Calculated properties

Calculations on anti-ThCr2Si2-type La₂BiO₂ (shear strain of +3.38% between the [001] and [100] directions) with HSE12s yield a lowest optical phonon at the zone centre (negative if imaginary) of 55.31 cm⁻¹. With PBEsol, we obtain for Ni6Te3Se (R3) a lowest optical phonon at the zone centre (negative if imaginary) of 104.0 cm⁻¹. Calculations on TiPd2 (I4/mmm) (+3% uniaxial strain along [100], other dimensions held) with PET-OMAD-S (machine-learned potential) yield a lowest optical phonon at the zone centre (negative if imaginary) of 128.7 cm⁻¹. Calculations on 2H-molybdenum(IV) telluride (P6₃/mmc) (shear strain of +1.2% between the [11-20] and [0001] directions) with rVV10 yield a lowest optical phonon at the zone centre (negative if imaginary) of 22.51 cm⁻¹. With PBEsol, we obtain for ordered Ba₀.₈Ca₀.₂S (R-3m) a lowest optical phonon at the zone centre (negative if imaginary) of 46.97 cm⁻¹, a mean electronic relative permittivity of 5.099, a long-wavelength refractive index (mean over directions) of 2.258 and a birefringence (extraordinary less ordinary index) of 0.010. Calculations on Zr₅In (P-62m) with PET-OMat-S (machine-learned potential) yield a lowest optical phonon at the zone centre (negative if imaginary) of 81.71 cm⁻¹. With r2SCAN+D3(BJ), we obtain for CdZnSnSe₄ (I-4) a lowest optical phonon at the zone centre (negative if imaginary) of 58.73 cm⁻¹, a mean electronic relative permittivity of 7.070 and a long-wavelength refractive index (mean over directions) of 2.659. With PET-OMat-S (machine-learned potential), we obtain for Fe₂Co₃Ni (C2/m) a lowest optical phonon at the zone centre (negative if imaginary) of 135.2 cm⁻¹. With EAM (force field), we obtain for L12 Pt₃Ag (-0.8% axial strain in the [001] direction) a lowest optical phonon at the zone centre (negative if imaginary) of 102.1 cm⁻¹. Calculations on Cs₂PdH₄ (P4₂/mnm) (uniaxial [001] strain of +3.6%, laterally clamped) with r2SCAN yield a lowest optical phonon at the zone centre (negative if imaginary) of 30.71 cm⁻¹, a mean electronic relative permittivity of 2.728, a long-wavelength refractive index (mean over directions) of 1.652 and a birefringence (extraordinary less ordinary index) of 0.018. With HSE06, we obtain for CaMn₂Si₂N (I4/mmm) (remark: not the ground state; doubtful) a lowest optical phonon at the zone centre (negative if imaginary) of 120.4 cm⁻¹. With PET-MAD-S 1.6 (machine-learned potential), we obtain for Ti₂TaWN₂ (P4mm) a lowest optical phonon at the zone centre (negative if imaginary) of 79.45 cm⁻¹. Calculations on In3Ga2P5 (I-4m2) with PET-OMAD-S (machine-learned potential) yield a lowest optical phonon at the zone centre (negative if imaginary) of 53.75 cm⁻¹, a mean lattice thermal conductivity at 300 K of 35.07 W/(m K), a lattice thermal conductivity across the c axis at 300 K of 40.23 W/(m K) and a mean lattice thermal conductivity at 300 K with a single isotope of each element of 35.89 W/(m K). Calculations on Sn₇S₅Se₂ (R-3m) with PBEsol yield a lowest optical phonon at the zone centre (negative if imaginary) of 24.56 cm⁻¹. Calculations on Cr2GaC (C2/m) with HSE06 (remark: doubtful) yield a lowest optical phonon at the zone centre (negative if imaginary) of 116.7 cm⁻¹. With LDA, we obtain for CdBe₃S₃Se (Pmm2) (+1.5% axial strain in the [100] direction) a lowest optical phonon at the zone centre (negative if imaginary) of 70.27 cm⁻¹. With HSE06, we obtain for YLaAl₄ (F-43m) (at the lattice parameters of YScAl₄) a lowest optical phonon at the zone centre (negative if imaginary) of 156.7 cm⁻¹. With PET-OMat-S (machine-learned potential), we obtain for TiNb₂AlC₂ (P3m1) a lowest optical phonon at the zone centre (negative if imaginary) of 65.05 cm⁻¹. Calculations on ordered ZnSe₀.₅Te₀.₅ (P3m1) with r2SCAN yield a lowest optical phonon at the zone centre (negative if imaginary) of 36.94 cm⁻¹. With PBEsol, we obtain for rutile TiO2 (P42/mnm) (+1.8% shear strain between [110] and [001]) (remark: doubtful: two programs disagree under PBEsol) a lowest optical phonon at the zone centre (negative if imaginary) of 33.88 cm⁻¹. With PET-OMat-S (machine-learned potential), we obtain for Zr₅Al (Cmmm) (at the lattice parameters of Zr₅In) a lowest optical phonon at the zone centre (negative if imaginary) of 95.47 cm⁻¹. Calculations on Ti2MoC2Si (P3m1) with PET-MAD-S 1.6 (machine-learned potential) yield a lowest optical phonon at the zone centre (negative if imaginary) of 73.90 cm⁻¹. With LDA, we obtain for Sn₂In₂STe₄ (P-3m1) a lowest optical phonon at the zone centre (negative if imaginary) of -40.44 cm⁻¹. With rigid-ion Morse (force field), we obtain for Ca₃Sc₂O₆ (I4/mmm) a lowest optical phonon at the zone centre (negative if imaginary) of -126.6 cm⁻¹.